Task: estimate the HSE06 ΔSCF on r²SCAN+rVV10 geometries result for an F atom (bonded to Hf of the surface; F-surface Hf 1.96 Å) of reacted NF3 (split into NO (with O from the slab, with no bond to the surface) and 3 × F (on Hf)) on bare monoclinic HfO2(-111) (coverage 0.76 per nm²) (remark: not checked against measurements; other products may be lower).
Answer: core-level F 1s binding-energy shift (relative to F bonded to N in gaseous NF3) -5.67 eV

Q: What does HSE06 ΔSCF on r²SCAN+rVV10 geometries give for an F atom (bonded to C; one of 6 alike) of intact adsorbed hexafluoroacetylacetone (enol) on clean Si(100)-p(2×2) with buckled dimers (at a coverage of 0.85/nm²) (remark: not checked against measurements)?
A: The core-level F 1s binding-energy shift (relative to F bonded to C in gaseous Hhfac, 1.34 Å from its heavy neighbour) is -1.42 eV.

Q: What does PBEsol ΔSCF on r²SCAN+rVV10 geometries give for an F atom (bonded to C; F-C 1.35 Å; one of 2 alike) of intact adsorbed hexafluorobutadiene on clean Cu(111) (at a coverage of 1.14/nm²) (remark: not checked against measurements)?
A: The core-level F 1s binding-energy shift (relative to F bonded to C in gaseous C4F6, 1.35 Å from its heavy neighbour, after adding the adsorbate-free surface's work function) is -2.17 eV.

Task: estimate the RPBE ΔSCF on r²SCAN+rVV10 geometries result for an F atom (in F5W; bonded to W; F-W 1.91 Å; one of 3 alike) of reacted WF6 (split into F5W (on Si) and F (on Si)) on clean NiSi(010) surface (indexed in Pnma with b as the shortest axis) (at a coverage of 0.89/nm²) (remark: not checked against measurements; the thin slab distorts; the surface is metastable, as it has a lower form; other products may be lower).
Answer: core-level F 1s binding-energy shift (relative to F bonded to W in gaseous WF6, after adding the adsorbate-free surface's work function) -4.30 eV